compound; system; functional; remark; electron affinity [eV]
fergusonite yttrium niobate (010) surface; 16.6 Å thick layer; GGA-PBE; -; 3.74
C; Li substituting for C in a sheet, 3.12% Li; r2SCAN+rVV10; doubtful; 3.03